Calculated properties

Crystal  Symmetry  Case  Method  Result
GaO<sub>4</sub>Rh  I4<sub>1</sub>md  (100) face, 9.5 Å thick  HISS  calculated E<sub>gap</sub> 0.0 eV
LaO<sub>2</sub>SbY  I4mm  (100) face, 9.8 Å thick  r2SCAN meta-GGA  mean nearest-neighbour distance 2.415 angstrom; separation of the film's two opposite outermost atomic planes 8.022 angstrom; minimum atomic pair distance r<sub>min</sub> 2.088 angstrom